crystal; system; method; remark; O K-edge XAS peak cross-section (1st of 3 peaks) [Mb]; cross section at the 2nd of 3 maxima in the O K-edge NEXAFS [Mb]; maximum cross-section of the 3rd of 3 peaks in the O K-edge absorption spectrum [Mb]
a-InGaZnO4 at a low density of 4.75 g/cm³; O atom (neighbours Ga at 1.89 Å (which has 4 O), Ga at 1.90 Å (4 O), In at 2.15 Å (5 O)), defect-free, quenched sample 2, 1 eV broadening, energy scale calibrated to ZnO's measured peak; r2SCAN with half a core hole; "not checked against measurements; a learned potential made the glass"; 0.95; 1.09; 0.95